DFT results

formula & symmetry & case & functional & remark & energy of formation [eV per atom] & measured \\
\hline
Pd4Ni2Ge2Si & Amm2 & - & r2SCAN & - & -0.52 & - \\
monoclinic CuHg$_2$GaTe$_2$S$_2$ & C2 & - & SevenNet-0 (machine-learned potential) & - & -0.27 & - \\
tetragonal HfTaAu & P4/nmm & - & r2SCAN & - & -0.35 & - \\
monoclinic TaNbAs$_2$Se$_2$ & C2/c & - & PET-OMat-S (machine-learned potential) & - & -0.59 & - \\
Cs4HBr3 & Cmmm & - & SevenNet-0 (machine-learned potential) & doubtful: it relaxed to a cell whose proportions differ from the given one's by over 8% & -1.46 & - \\
tetragonal PbCdZn$_2$Se$_4$ & I$\bar{4}$ & - & HSE06 & - & -0.68 & - \\
pyrite-type PbO$_2$ & - & - & MACE-MPA-0 (machine-learned potential) & - & -0.95 & PbO2 (tetragonal, P42/mnm): formation enthalpy = -277.4 kJ/mol (298 K) \\
tetragonal Ti$_3$NbRu$_4$ & P4/mmm & - & r2SCAN+rVV10 & - & -0.70 & - \\
rhombohedral Sc$_6$TaO$_{12}$ & R$\bar{3}$ & - & GAM & doubtful: it includes the strain energy of another functional's geometry & -2.84 & - \\
orthorhombic MnCr$_2$WO$_8$ & Cmmm & - & HSE06 & not the ground state; doubtful: it includes the strain energy of another functional's geometry & -2.04 & - \\
orthorhombic BaSrO$_2$ & Cmmm & - & r2SCAN & - & -2.76 & - \\
monoclinic Hf$_3$VS$_4$Se$_4$ & Pm & atomically thin sheet, 1 layer & HSE06+D3(BJ) & doubtful: it includes the strain energy of another functional's geometry & -1.36 & - \\